Simulation summary

formula, symmetry, theory, E_f [eV/atom]
NbV5AuSn, "Pmm2, orthorhombic", r²SCAN, -0.11
Sr3ScInSb4, Pmn21, r²SCAN, -1.04
PaPt3B2, "Cmmm, orthorhombic", r²SCAN, -0.40
MnCo2Ir, "Cmcm, orthorhombic", r²SCAN, -0.14
Sn2GeSi, P-1, r²SCAN, 0.06
Sr2PbTeSe2, "I4/mmm, tetragonal", r²SCAN+rVV10, -1.71
La5P3Te, "Cmcm, orthorhombic", HSE06, -1.64
CaZnSnN2, "P4/nmm, tetragonal", r²SCAN, -0.27
Sc2WO5, "P2_1/c, monoclinic", r²SCAN, -3.14
AuRuO2, R-3m, r²SCAN, -0.61
CuPtMo2S6, "C222_1, orthorhombic", r²SCAN+rVV10, -0.71
HgBeO2, "Pna2_1, orthorhombic", r²SCAN+rVV10, -1.60
NiSc2Ti3N6, "C2/m, monoclinic", r²SCAN, -1.67
ScMg3TiSb4, "P3m1, trigonal", r²SCAN+rVV10, -0.59
Ni3V2O6, C2/m, r²SCAN, -1.77
Cu3VO4, I-42m, r²SCAN, -1.35